Stillinger-Weber (force field) run on tetragonal ordered Hg0.8Zn0.2S (I-4m2, #119) finished: lowest optical phonon frequency at Γ (imaginary shown as negative) = 35.28 1/cm
DFT (PBE) run on InGaPAs (R3m), -0.75% biaxial strain in the (0001) plane finished: lowest optical phonon frequency at Γ (imaginary shown as negative) = 56.04 1/cm